Computed values

## gas-phase ion-pair formation e⁻ + TaCl4(acac) → TaCl3(acac)⁺ + Cl⁻ + e⁻, acac: acetylacetonato
ωB97M-V//ωB97X-D3(BJ) results
remark: not checked against measurements
thermodynamic threshold energy at 0 K: 6.41 eV

## dissociative ionization of gas-phase SnCl$_{2}$I$_{2}$ by electron impact to give SnCl$_{2}$I⁺ + I + 2e⁻
CCSD(T)//ωB97X-D3(BJ) results
remark: not checked against measurements
thermodynamic threshold energy at 0 K: 10.60 eV